First-principles data

Task: estimate the r2SCAN result for a Ga atom (bonded to 4 O; 2.70 Å from the defect) at interstitial H (charge -1; as a hydroxyl; nearest metals Ga at 2.3 Å, Zn at 2.5 Å, Ga at 2.7 Å, Ga at 2.8 Å and Zn at 3.0 Å) in a-InGaZnO4 at a low density of 4.75 g/cm³ (remark: not checked against measurements; a learned potential made the glass; it may ionize in a larger cell; metals trap two of the electrons, and in HSE06 such forms are almost never as stable as charge +1; includes a lasting rearrangement of the glass; without the cell's charged background, about 0.2 eV higher per unit of positive charge; with the core hole its sign may differ).
Answer: initial-state Ga 1s binding-energy shift (relative to its element's mean in the defect-free film) 0.20 eV and initial-state Ga 1s binding-energy shift (relative to the same atom without the defect) -0.17 eV